Formula & Case & Theory & Remark & Pseudocubic short-axis length [Å] & b$_{pc}$ (a$_{pc}$ ≤ b$_{pc}$ ≤ c$_{pc}$) [Å] & Largest of the three pseudocubic cell lengths [Å] \\
\hline
lanthanum- and chlorine-doped tetragonal ZrO$_2$ (space group P42/nmc) with La on 6.25% of the cation sites and Cl on 3.12% of the anion sites & fully relaxed, single Zr$_{30}$La$_2$O$_{62}$Cl$_2$ SQS & LDA & not checked against measurements; the tetragonal cell is distorted, and is tetragonal only on average & 5.107 & 5.151 & 5.191 \\